Calculated properties

| Compound | System | Method | Remark | Result |
|---|---|---|---|---|
| ligand-exchange intermediate for Nb(CH3)3F2(g) + Al(CH3)3(g) → Nb(CH3)4F(g) + Al(CH3)2F(g) | spin multiplicity 1, containing both the breaking and the forming bonds | ωB97X-D3(BJ) | - | entropy difference ΔS vs. free reactants (298 K, 1 bar) -200.6 J/(mol K); overall charge on the first reactant's atoms by Hirshfeld (stockholder) partitioning 0.08 e |
| single indium adatom at the B-type step edge, with its triangular microfacet, on iridium (111) | - | transition-state theory on r2SCAN+rVV10 | this method missed its lab check on barriers; the program warned about an electronic state | ledge-diffusion hop rate per path along the step bottom at 25 °C 9.1e+06 s⁻¹; ledge-diffusion hop rate per path along the step bottom at 100 °C 1e+08 s⁻¹; ledge-diffusion hop rate per path along the step bottom at 250 °C 1.7e+09 s⁻¹; ledge-diffusion hop rate per path along the step bottom at 400 °C 7.8e+09 s⁻¹ |